Simulation summary

Within LAK, interstitial C in a stack of amorphous Al2O3 between Mo(110) electrodes (1.3 Å from the electrode's outer plane at interface 1, 8.9×10¹³ per cm²) (remark: one site in one model; includes a wider rearrangement of the stack; not checked against measurements) is found to have a formation energy at the electrode's Fermi level (against graphite) of 0.49 eV.